{"compound": "NiO2 (nickel(IV) oxide)", "space_group": "#141", "method": "HSE06", "remark": "doubtful: it includes the strain energy of another functional's geometry", "energy relative to the P-3m1 phase [meV/atom]": 305.2}
{"compound": "Au3In2", "space_group": "#70", "method": "rSCAN", "remark": "doubtful: it includes the strain energy of another functional's geometry", "energy relative to the P-3m1 phase [meV/atom]": 72.32}
{"compound": "Sr3As2", "space_group": "R-3c", "method": "HISS", "remark": "doubtful: it includes the strain energy of another functional's geometry", "energy relative to the P-3m1 phase [meV/atom]": 1.65}
{"compound": "MgTe", "space_group": "Fm-3m", "method": "RPA@r2SCAN", "energy relative to the P-3m1 phase [meV/atom]": -24.13}